Simulation summary

Calculations on B2 Fe5 Mo2 Si1 (space group P4/mbm) with r²SCAN yield a max. atomic-sphere spin moment ms of 1.16 μ_B and a stabilization energy of the best altermagnetic state over the best competing magnetic state of -35 meV per magnetic atom.
With r²SCAN, we obtain for Ag1 Ir1 O4 (space group P-1) a max. atomic-sphere spin moment ms of 0.30 μ_B.